Calculated properties

Formula, Space group, Functional, Result
SrCeV2O8, I-4m2, DFT-r2SCAN, K_0 113 GPa
La2AgBi, P4/mmm, r2SCAN+rVV10, "perceptual lightness L* 72; CIELAB a* (+ red, − green) 2; b* value 0.00; CIE 1976 a,b chroma 2"
Cu5GeP, P4/mmm, DFT-r2SCAN, heat of formation -0.02 eV per atom
BaMgS2, P4/nmm, r2SCAN+rVV10 shifted to the HSE06 gap, n(0) 2.14; ε_∞ 4.58; refractive index at a wavelength of 589 nm 2.22; Δn(λ → ∞) 0.025; birefringence at a wavelength of 589 nm 0.029; Abbe's number 20